Simulation summary

| formula | space group | case | method | result |
|---|---|---|---|---|
| LaAsOSe2 | No. 11 | - | DFT (r2SCAN) | E_f -1.8 eV per atom |
| HfPtKTe3 | No. 11 | - | DFT (r2SCAN) | E_f -0.9 eV per atom |
| U2BN | No. 166 | - | DFT (PBE) | calculated Eg 0.0 eV |
| Ni4HfSi2 | No. 136 | no spin | DFT (r2SCAN) | calculated density 9.03 g/cm3; atomisation energy per atom 5.54 eV per atom; DOS at EF 0.63 per eV per atom |